According to DD-RSH-CAM, ordered Mg$_{0.25}$Hg$_{0.125}$Zn$_{0.625}$Se [P3m1, no. 156] (+3% uniaxial strain along [11-20], other dimensions held) has a theoretical E$_{g}$^dir of 1.918 eV. At the PBE0-1/3+SOC level, K$_{2}$PtO$_{2}$ [Cmc2$_{1}$, no. 36] shows a theoretical electronic band gap of 5.10 eV. According to rVV10, SnSc$_{2}$Se$_{4}$ [R$\bar{3}$m, no. 166] has a volume per atom of 25.9 Å³/atom. According to PBEsol, Ag4SiGeSe6 [Cm] has a volume per atom of 24.5 Å³/atom. At the BEEF-vdW level, Ti$_{2}$GaN [R$\bar{3}$m, no. 166] shows a density of states N(E) averaged over approximately E$_{F}$ ± 0.2 eV of 0.459 states/eV per atom, a mean Fermi velocity ⟨v$_{F}$⟩ of 3.065 10⁵ m/s, a direction-averaged ω$_{p}$ of 3.517 eV, a free-carrier plasma energy in the ab plane of 3.501 eV, a Drude plasma energy ħω_p along the c axis of 3.549 eV and a direction-averaged ρλ of 15.87 10⁻¹⁶ Ω m². According to LDA, NaPbIrH$_{6}$ [P3m1, no. 156] has a formation energy from the elements of -0.24 eV/atom. According to PBEsol, Ti$_{6}$C$_{5}$ [C2/m, no. 12] (remark: without LO-TO splitting) has a top zone-centre optical mode of 720 cm-1. At the LDA level, ordered Ba$_{0.5}$Sr$_{0.25}$Ca$_{0.25}$S [Cmmm, no. 65] shows a volume per atom of 27.8 Å³/atom.